First-principles data

According to r²SCAN+SOC, cubic AlCu2Ta [Fm-3m] (remark: doubtful) has a density of states within about 0.2 eV of the Fermi energy of 0.469 states/eV per atom.